DFT results

When Ti4CoCu3 [I4mm, tetragonal] is calculated with HSE06, the average DOS within approximately ±0.2 eV of the Fermi level is 0.547 states/eV per atom. We ran r2SCAN on the (100) surface of Hf2Rh2Au [P4/mbm] (11.0 Å film) and found that its electron work function is 3.8 eV. We ran HSE06 on the (11-20) MgCd2HgTe4 surface [P3m1, trigonal] (4.6 Å thick film) and found that its mean nearest-neighbour distance is 2.743 angstrom, its slab thickness d between the centres of the outermost atoms is 2.792 angstrom and its minimum distance between any two atoms is 2.725 angstrom. When Al-site Ga (GaAl) (site 3 of 3) in In4Al3P5Sb2 [Cm, monoclinic] (Ga doping level: 11.1%) is calculated with DD-RSH-CAM, the calculated largest gap near EF is 1.216 eV and the calculated gap between the highest occupied and lowest unoccupied levels is 1.216 eV. We ran r2SCAN+rVV10 on Ti-site In (InTi) in W2TiMoTe8 [Pmm2, orthorhombic] (1 out of 4) and found that its average DOS within approximately ±0.4 eV of the Fermi level is 0.378 states/eV per atom. We ran r2SCAN+D3(BJ) on HfSn2PtSe8 [Cm, monoclinic] and found that its formation energy from the elements is -0.7 eV atom⁻¹. We ran PET-OMat-S (machine-learned potential) on Ta substituting for Ti (site 1 of 2) in TiCo3 [C2/m] (1 in 9) and found that its substitution energy E_sub is 0.1 eV. When Ba-site Cs (CsBa) (14-fold site) in Ba5Bi3 [P63/mcm, hexagonal] (1 out of 20) is calculated with r2SCAN+D3(BJ)-ATM, the substitution energy E_sub is 0.7 eV. When Ge substituting for As in Rb2SnAs2 [Ibam] (1 in 12) is calculated with MACE-MPA-0+D3(BJ) (machine-learned potential), the substitution energy E_sub is 1.0 eV. We ran r2SCAN on the (1 0 0) In4SbSe3 surface [I4/mmm, tetragonal] (11.8 Å thick film) and found that its average DOS within approximately ±0.2 eV of the Fermi level is 0.320 states/eV per atom. We ran HSE06+D3(BJ) on a two-dimensional structure of ordered W0.75Mo0.25S2 [Pm, monoclinic] (2L) (remark: doubtful) and found that its conduction band minimum below the vacuum level is 4.0 eV. When the (110) surface of FePd2Cu [P4/mmm] (5.8 Å film) is calculated with PBEsol (remark: doubtful), the spin polarisation near the Fermi level is -68.77 %.